Computed values

Q: What does PBEsol+D3(BJ) give for CuInLi2 (Fm-3m)?
A: The calculated band gap is 0.00 eV.

Task: estimate the HSE06@PBE result for Nb2Pd3Se8 (Pbam) (under 1.5 GPa).
Answer: calculated smallest direct gap 0.981 eV